First-principles data

With ωB97M-V//ωB97X-D3(BJ), we obtain for gaseous InMe(OH) (name: hydroxo(methyl)indium) a In 5s share of the extra electron's orbital in the relaxed anion of 35 %, a In 5p share of the extra electron's orbital in the relaxed anion of 27 %, a C 2p share of the extra electron's orbital in the relaxed anion of 22 %, a share of the extra electron's orbital in the relaxed anion that lies outside the free atoms' occupied shells of 6 % and a root-mean-square radius of the extra electron's orbital in the relaxed anion of 2.2 Å. Calculations on the band of the rock of CH3 bonded to Si (mixed with the antisymmetric Si-C stretch of CH3 bonded to Si; the lower in wavenumber of 2 such; one mode per cell) at the reacting site after the step O-H* + SiMe2(NMe2)2 → O-SiMe2(NMe2)* + HNMe2 on surface-hydroxylated α-Al₂O₃(0001) with bridge-bonded OH at an areal density of 15.3 nm⁻² (cell area 1.4 nm²) with rev-vdW-DF2 (remark: such values missed their lab check in r2SCAN+rVV10; the product may have lower forms) yield a harmonic wavenumber of 651 cm-1. Calculations on the reaction Al(CH3)3(g) → Al(CH3)2* + CH3* (dissociative adsorption; Al(CH3)2 goes to the As atom and CH3 to the Ga atom) at a threefold atom at the trench's edge and the dimer atom that it bears (bare Ga and bare As) on clean GaAs(001)-β2(2×4) (2.55 nm² cell) with r²SCAN+rVV10 (remark: this method missed its lab check on barriers; no saddle was found; the barrier from the intact adsorbed state is unknown) yield an activation barrier (from the start of the path) of 0.00 eV. With ωB97M(2)//PBE0-D3(BJ), we obtain for the gas-phase reaction SiF3N(CH3)2 → SiF3N(CH2)(CH3) + H (remark: not checked against measurements) a reaction enthalpy at 298 K of 394.1 kJ/mol. Calculations on an orthorhombic Hf₀.₅Zr₀.₅O₂ MIM capacitor with (111)-oriented TiN electrodes, 5.6 added O atoms per nm² and one Hf replaced by Si (2.0 Å off the electrode's outermost plane at interface 1, site: 7 O, 6.3×10¹³ per cm²) with HSE06 (remark: one site in one model; the defect moves or rebonds away from this site; run without spin) yield a number of Bader electrons that the electrode gains from the defect of -0.65 and a Bader charge of the Si atom of 0.81 e. With HSE06-D3//r²SCAN+rVV10, we obtain for dried amorphous SiO₂ with strained, exposed Si sites, 1.4 free OH/nm² and adsorbed O₃ (molecularly adsorbed at 0.69 per nm²) (remark: the same calculation in r2SCAN+rVV10 missed its lab check; one small patch, and a learned potential made the glass; the surface is metastable, as it has a lower form) an adsorption energy (negative if bound) of -0.17 eV. Calculations on N on O's site in amorphous In-Ga-Zn oxide (In:Ga:Zn = 10:1:1) (charge +1, as N bonded to an O, with O bonded to Ga at 1.87 Å, and N bonded to Zn at 2.01 Å, In at 2.20 Å, In at 2.26 Å) with r2SCAN (remark: a learned potential made the glass) yield a O-N bond length of 1.534 Å, a highest harmonic wavenumber of the defect's atoms, with the host held of 740 cm-1, a Bader charge of that O of -0.91 e and a Bader charge of that N of -0.86 e. With RPBE//rev-vdW-DF2, we obtain for conversion of surface-bound cyclo[C(C)CHCHCHCH] to cyclo[C(C)CCHCHCH] by O adatoms, with OH* as co-product, on Ru(0001) (remark: not checked against measurements) a reaction energy (each species adsorbed separately) of 1.01 eV. Calculations on substitutional N on the O site in amorphous In-Ga-O (In:Ga = 1:1) (at the oxygen site bound to gallium at 1.90 and 1.92 Å and to indium at 2.24 Å before defect formation) with HISS (remark: a learned potential made the glass; not checked against measurements, and a related check on crystals missed; a single hole may be bound too weakly; one site in one model; may include the glass's own relaxation; includes a lasting rearrangement of the glass) yield an effective correlation energy U of -0.24 eV. With RPBE//r²SCAN+rVV10, we obtain for the reaction C2H2(g) → C2H2* (addition to dangling bonds; one C atom bonds to each site) at two neighbouring top atoms (bare C and bare C) on otherwise H-covered 4H-SiC(000-1) (0.98 nm² cell) (remark: not checked against measurements) an adsorption energy before reaction (negative if bound) of 0.01 eV and a reaction energy (from the separated reactants to the product) of -3.85 eV. With transition-state theory with Eckart tunneling on ωB97M-V//ωB97X-D3(BJ), we obtain for InCl₃ + SiH₂Cl₂ → InHCl₂ + SiHCl₃ (gas-phase ligand exchange) (remark: not checked against measurements) a log10 of the rate constant in cm³ molecule⁻¹ s⁻¹ (100 °C, high-pressure limit) of -24.8, a log10 of the rate constant in cm³ molecule⁻¹ s⁻¹ (200 °C, high-pressure limit) of -22.7, a log10 of the rate constant in cm³ molecule⁻¹ s⁻¹ (300 °C, high-pressure limit) of -21.3 and a log10 of the rate constant in cm³ molecule⁻¹ s⁻¹ (400 °C, high-pressure limit) of -20.3. Calculations on GeH4 adsorbed on β-Si3N4(0001) with 6.0 F and 6.0 NH per nm² (coverage 0.67 per nm², intact) with r²SCAN+rVV10 yield a shortest nonbonded distance from adsorbate H to surface H of 2.16 Å and a largest change in Ge-H bond length on adsorption of 0.006 Å. With rev-vdW-DF2//r²SCAN+rVV10, we obtain for Mo(CO)6 adsorbed on a full inhibitor layer of benzenethiol (bound by PhSH → C6H5* + S* + ½ H2; 2.0 per nm²), less one molecule per cell, on clean Mo(110) surface (1.54 nm² supercell) (remark: not checked against measurements; the adsorbed molecule has taken so much charge that it has all but reacted) a molecular adsorption energy (negative if bound) of -4.52 eV. Calculations on Si-O bond breaking by H₃PO₄(aq) plus H₃O⁺(aq) in SiO₂ modeled as a SiF₃-OSi(OH)₃ cluster (3 additional explicit water molecules, 1 M preassociated etchant, associative pathway) with PBE0-D3(BJ)/SMD//B3LYP-D4 (remark: this method missed its lab check) yield a Gibbs energy barrier at 25 °C (largest rise from the reactants or any minimum reached first) of 53.0 kJ/mol and a log10 of the Eyring rate per bond in s⁻¹ (25 °C, 1 mol/L of preassociated etchant) of 3.5. With RPBE on rescaled r²SCAN geometries, we obtain for the bound Cl–vacancy pair, with the vacancy on the Ta site, in TaC (space group Fm3̄m) (Cl next to 5 Ta and 9 C, host C displaced off the lattice sites, including the vacancy's formation, Cl taken from HCl with release of H2, removed Ta referred to the pure element) (remark: not checked against measurements) a solution energy (without zero-point energy) of 8.16 eV and a solution energy (with zero-point energy from r2SCAN) of 8.17 eV. Calculations on phosphorus incorporated on the zinc sublattice in zinc-blende ZnSe with G0W0 from r²SCAN + r²SCAN relaxation energies (remark: the host's gap may be too narrow; not converged with the cell's size; not checked against measurements) yield a transition level above valence band (+2/+1) of 0.54 eV, a transition level above valence band (+1/0) of 1.76 eV and a transition level above valence band (0/-1) of 2.19 eV. In experiments on ZnSe (F-43m), the defect level above the valence band is 90 meV, or 0.09 eV (for P, shallow acceptor, approximate). Calculations on a free-standing (100) film of 6 cation layers cut from polar orthorhombic (Pca21) ZrO2 (polar axis c, with 2 NH3 taken up on each face per 26 Å² cell) with HSE06 on r²SCAN+rVV10 geometries (remark: not checked against measurements; sensitive to the arrangement of H; the k-mesh can miss a band edge) yield an electron affinity (from the bulk band edge, mean of both faces) of -0.52 eV. Calculations on an isolated pair of neutral Tc and Hg atoms (lowest electronic state found, relative to the separate atoms) with scalar-relativistic r²SCAN (remark: not checked against measurements) yield an interaction energy (0.9 Å apart) of 441.7 eV and an interaction energy (1 Å apart) of 273.9 eV. Calculations on the reaction Zr(C2H5)3* + F* + C2H6(g) → Zr(C2H5)4* + HF(g) at a top Zr atom (originally bonded to 6 F) on β-ZrF₄(100) slab (1.54 nm² surface cell) with rev-vdW-DF2//r²SCAN+rVV10 (remark: not checked against measurements) yield a reaction energy of the ligand's uptake of 3.80 eV. Calculations on Mg on Ta's site in amorphous Cu50Ta50 (mean over sites) with r2SCAN (remark: a learned potential made the glass) yield a Bader charge of Mg of 1.56 e, a Bader volume of Mg of 5.3 Å³, a magnetic moment of Mg of 0.0 μB and a distance from Mg to its nearest atom of 2.54 Å. With r2SCAN, we obtain for interstitial oxygen atom at an I₂-type stacking fault on (0001) in Zr (space group P6₃/mmc) a distance from O to its nearest atom (on the lowest site in the fault) of 2.241 Å, a distance from O to its nearest atom (far from the fault) of 2.268 Å and a relaxation volume (far from the fault) of 2.9 Å³. With ωB97M-V//ωB97X-D3(BJ), we obtain for H-atom loss on electron ionization of gaseous SiH(NSi₂H₆) (products: Si(NSi₂H₆)⁺ + H + 2 e⁻) (remark: not checked against measurements) a thermochemical threshold energy at 0 K of 9.39 eV. With vdW-DF2, we obtain for NiCp2 adsorbed on Ir(111), with a quarter layer of O in fcc hollows (2×2) (coverage 0.98 per nm², intact) (remark: partly dissociated, with a bond stretched by over 18%) a shortest bond from adsorbate Ni to surface O of 1.97 Å. Calculations on Co on Ge's site in diamond-cubic Ge (space group Fd-3m) (net spin 2 μB at charge -1 and 3 μB at charge -2) with DD-r²SCAN (remark: depends on the cell's size; this level is far from its measurements; such barriers missed their lab check, and real ones can be far lower) yield a classical capture barrier from the configuration-coordinate curves (electron capture at charge -1) of 0.52 eV, a Marcus capture barrier (electron capture at charge -1) of 0.95 eV and a Marcus capture barrier (hole capture at charge -2) of 0.79 eV.